DFT results

Q: What does r²SCAN give for beta-Ti₆Sn₅?
A: The largest spin moment within a sphere is 0.40 μB and the best other order less best altermagnet is -4.0 meV per magnetic atom.

Q: What does r2SCAN+U give for CuMnP₂O₇ (C2, #5)?
A: The largest spin moment within a sphere is 4.11 μB.

Q: What does r²SCAN give for neptunium iron silicide (NpFe₂Si₂) (I4/mmm, #139)?
A: The largest spin moment within a sphere is 3.55 μB.

Q: What does r²SCAN give for chromium manganese aluminum carbide (CrMn₂AlC) (P4/mmm, #123)?
A: The largest spin moment within a sphere is 2.84 μB.